Simulation summary

We ran HSE06 on NaLi2As (sodium lithium arsenide) (R3m, rhombohedral) (remark: doubtful) and found that its hole mass (harmonic mean over directions) is 0.363 m_e. When Rb2AcLaSe4 (rubidium actinium lanthanum selenide) (P2/m, monoclinic) is calculated with r2SCAN, the hole mass (harmonic mean over directions) is 0.671 m_e. When Br3 Cd1 Cl3 P1 Rb1 (P1, triclinic) is calculated with PBEsol (remark: doubtful), the hole mass (harmonic mean over directions) is 4.511 m_e. When AuAlS2 (I-42d) is calculated with mBEEF, the hole mass (harmonic mean over directions) is 0.862 m_e. When Ca1 Mg1 N4 Si2 (I-4, tetragonal) is calculated with PBEsol (remark: doubtful), the hole mass (harmonic mean over directions) is 1.863 m_e. We ran r2SCAN on CaPbS2 (calcium lead sulfide) (C2/m, monoclinic) and found that its hole mass (harmonic mean over directions) is 0.529 m_e. When Al3TaO7 (aluminum tantalum oxide) (C2221, orthorhombic) is calculated with PBEsol (remark: doubtful), the hole mass (harmonic mean over directions) is 1.889 m_e. We ran AM05 on KCuS (Cmcm) (remark: doubtful) and found that its hole mass (harmonic mean over directions) is 1.005 m_e. When In2AlP2As (Cm) is calculated with r2SCAN, the hole mass (harmonic mean over directions) is 0.215 m_e and the highest zone-centre vibration of the computed cell is 405.2 cm⁻¹. When HgAl4As4Se (R3m) is calculated with r2SCAN, the hole mass (harmonic mean over directions) is 0.322 m_e. We ran PBEsol on Ag2CoBr4 (I-42m) and found that its hole mass (harmonic mean over directions) is 1.499 m_e, its shear modulus (Hill average) is 4.51 GPa, its Young's modulus (Hill average) is 12.16 GPa, its elastic constant C11 is 16.85 GPa, its elastic constant C12 is 9.83 GPa and its elastic constant C13 is 12.83 GPa. We ran SCAN+rVV10 on Hg2I4BrCl (P1) (remark: doubtful) and found that its hole mass (harmonic mean over directions) is 1.949 m_e. We ran PBEsol on KRhSe2 (potassium rhodium selenide) (P-3m1, trigonal) and found that its hole mass (harmonic mean over directions) is 1.291 m_e, its shear modulus (Hill average) is 30.96 GPa, its Young's modulus (Hill average) is 78.94 GPa, its elastic constant C11 is 114.9 GPa and its elastic constant C12 is 42.59 GPa. We ran PBEsol on Li2TaNb5O16 (lithium tantalum niobium oxide) (P1, triclinic) and found that its hole mass (harmonic mean over directions) is 1.915 m_e, its shear modulus (Hill average) is 57.50 GPa, its Young's modulus (Hill average) is 145.7 GPa, its highest zone-centre vibration of the computed cell is 880.0 cm⁻¹, its energy of mixing from LiTa3O8 and LiNb3O8 in the C2/c structure is 1.763 meV/atom and its Poisson's ratio (Hill average) is 0.267. We ran PBEsol on TlInRuH6 (P312) and found that its hole mass (harmonic mean over directions) is 0.959 m_e, its shear modulus (Hill average) is 19.01 GPa, its Young's modulus (Hill average) is 50.06 GPa, its elastic constant C11 is 100.5 GPa and its elastic constant C12 is 61.69 GPa. We ran r2SCAN on As1 Ca4 Cl1 Se2 (I4/mmm, tetragonal) (remark: doubtful) and found that its hole mass (harmonic mean over directions) is 0.615 m_e. When HfPtSi (hafnium platinum silicide) (F-43m, cubic) is calculated with PBEsol, the hole mass (harmonic mean over directions) is 0.425 m_e, the shear modulus (Hill average) is 70.28 GPa, the Young's modulus (Hill average) is 185.9 GPa, the elastic constant C11 is 245.8 GPa and the elastic constant C12 is 139.0 GPa. When At4 La1 Se3 Te1 Y3 (Cm, monoclinic) is calculated with rVV10, the hole mass (harmonic mean over directions) is 0.453 m_e. We ran WC on B1 Ga1 P2 (Cm, monoclinic) and found that its hole mass (harmonic mean over directions) is 0.336 m_e. We ran HSEsol+SOC on SrLa2SnO6 (strontium lanthanum tin oxide) (R3, rhombohedral) (remark: doubtful) and found that its hole mass (harmonic mean over directions) is 1.521 m_e. When Sc2InAl3N6 (scandium indium aluminum nitride) (P3m1, trigonal) is calculated with r²SCAN+rVV10, the hole mass (harmonic mean over directions) is 0.658 m_e. We ran r2SCAN on Cl2 I1 Rb1 (R-3m, rhombohedral) and found that its hole mass (harmonic mean over directions) is 1.360 m_e. We ran r2SCAN on RbLi2Bi (Pmmn) (remark: doubtful) and found that its hole mass (harmonic mean over directions) is 0.255 m_e. When F1 O2 Sb1 Zn1 (P21/m, monoclinic) is calculated with LDA, the hole mass (harmonic mean over directions) is 1.565 m_e. We ran optB88-vdW on O4 S3 Y4 (Amm2, orthorhombic) and found that its hole mass (harmonic mean over directions) is 0.919 m_e. We ran PBEsol on Ag2ZnTiTe4 (silver zinc titanium telluride) (I-4, tetragonal) and found that its hole mass (harmonic mean over directions) is 0.426 m_e, its shear modulus (Hill average) is 9.93 GPa, its Young's modulus (Hill average) is 27.95 GPa, its elastic constant C11 is 59.90 GPa and its elastic constant C12 is 45.58 GPa. When LaNbSe4 (C2/c) is calculated with r2SCAN (remark: doubtful: the gap is so narrow that the bands may be inverted), the hole mass (harmonic mean over directions) is 0.335 m_e. We ran SCAN+rVV10 on Mg5ZnSe2Te4 (P3m1) and found that its hole mass (harmonic mean over directions) is 0.412 m_e. We ran PBEsol on Sr2ScPO6 (Fm-3m) (remark: doubtful) and found that its hole mass (harmonic mean over directions) is 1.166 m_e. We ran optB86b-vdW on Ag2AlGaS2Te2 (P1) and found that its hole mass (harmonic mean over directions) is 0.265 m_e. When NbOClBr2 (C2) is calculated with r²SCAN+D3(BJ)-ATM, the hole mass (harmonic mean over directions) is 1.994 m_e. We ran mBEEF on Be2CdPbSe4 (I-4) and found that its hole mass (harmonic mean over directions) is 0.549 m_e.